Simulation summary

| Formula | Space group | Theory | Perceptual lightness L* | a* | CIELAB b* | CIELAB chroma C* |
|---|---|---|---|---|---|---|
| Ti3TaC | C2/m, monoclinic | r²SCAN | 76 | 1 | 3 | 3 |
| La3AgZn8 | R3m, rhombohedral | r²SCAN | 85 | 2 | 0.00 | 2 |
| SrPd4Ag8 | I4/mmm, tetragonal | r²SCAN | 78 | 3 | 5 | 5 |
| LuFeC2 | Amm2, orthorhombic | r²SCAN | 70 | 2 | 5 | 5 |
| CaLaBi6 | P4/mmm, tetragonal | r2SCAN+rVV10 | 87 | 2 | 3 | 4 |
| Sc3RhIn2Al3 | P-62m, hexagonal | r²SCAN | 76 | 2 | 5 | 5 |
| YNi2Al2 | I4/mmm, tetragonal | r²SCAN | 76 | 6 | 5 | 8 |
| Li2Pt3Sb2 | R3m, rhombohedral | r²SCAN | 77 | 9 | 13 | 16 |
| Y2GaSi2 | P4/mbm, tetragonal | r²SCAN | 79 | -4 | 2 | 4 |
| Ca2Ni2Zn15 | R-3m | r²SCAN | 85 | 1 | 1 | 1 |
| CaCr2As2 | I4/mmm, tetragonal | r²SCAN | 65 | 4 | -4 | 5 |
| Sc2IrSi2 | P4/mbm, tetragonal | r²SCAN | 72 | 1 | 0.00 | 1 |
| LaPd2SbAs | P4/nmm, tetragonal | r²SCAN | 74 | -2 | 2 | 3 |
| YPt4In | F-43m, cubic | r²SCAN | 82 | -6 | 2 | 6 |
| Sr3Ag2Sn4 | C2/m, monoclinic | r²SCAN | 74 | -4 | 1 | 4 |
| NiAgSn6 | R-3, rhombohedral | r²SCAN | 91 | 0.00 | 1 | 1 |
| YMoSi | Pnma | r²SCAN | 76 | 1 | -1 | 1 |
| TaW6Mo | P4/mmm, tetragonal | r²SCAN | 79 | 1 | 2 | 2 |
| Ag9Zn2In | P4/mmm, tetragonal | r²SCAN | 93 | -2 | 5 | 5 |
| ordered RhSb0.5As0.5 | Pmc21, orthorhombic | r²SCAN | 77 | -2 | 4 | 4 |
| SrPdZn6 | P4/mmm | r²SCAN | 91 | 0.00 | 6 | 6 |
| PdPt3 | I4/mmm, tetragonal | r²SCAN | 90 | 0.00 | 4 | 4 |
| B11 TiAg | - | r²SCAN | 84 | -4 | 12 | 13 |
| V5Al3 | I4/mmm, tetragonal | r²SCAN | 79 | 0.00 | -1 | 1 |
| Ti3VGa2 | P-3m1 | r²SCAN | 78 | 0.00 | 0.00 | 1 |
| Nb5Ir4Ga | P4/mmm, tetragonal | r²SCAN | 80 | -2 | -1 | 2 |
| Y3Ru3Ga8 | Immm, orthorhombic | r²SCAN | 75 | 4 | 1 | 4 |
| Sr2Pd2Ag | C2/c | r²SCAN | 74 | 3 | 4 | 5 |
| Sr3Hg2Sb4 | C2/m, monoclinic | r2SCAN+rVV10 | 74 | 0.00 | 0.00 | 0.00 |
| SbAs2 | C2/m | r2SCAN+rVV10 | 68 | 0.00 | -3 | 3 |
| Nb5Sn2Ge | I4/mcm, tetragonal | r²SCAN | 77 | 0.00 | 3 | 3 |
| Ba2AgTeO6 | Fm-3m, cubic | r²SCAN | 35 | 48 | 8 | 48 |